DFT results

r2SCAN gives ZnBa₃P₂O (#123) a formation enthalpy of -1.44 eV atom⁻¹.

PET-MAD-S 1.6 (machine-learned potential) gives LiNaFr₂Te₂ (#115) a volume per atom of 39.1 Å3/atom.